First-principles data

* ZrAl2Ru3 in P-3m1: PBEsol bulk modulus B0 210 GPa
* ordered Sn0.5Ge0.5S0.5Se0.5 in Pmc21: PET-OMat-S (machine-learned potential) bulk modulus B0 20 GPa
* Sn2GeSi in Pmm2: PET-MAD-S 1.6 (machine-learned potential) bulk modulus B0 53 GPa
* Al7Co in C2/m: EAM (force field) bulk modulus B0 83 GPa
* Al4As2PSb in Pm: PET-MAD-S 1.6 (machine-learned potential) bulk modulus B0 65 GPa
* Mo2NbTi in Imm2: MACE-MPA-0 (machine-learned potential) bulk modulus B0 207 GPa
* FeCoB in Pbcm: MACE-MPA-0 (machine-learned potential) bulk modulus B0 234 GPa
* Si5C7 in P1: PBE bulk modulus B0 189 GPa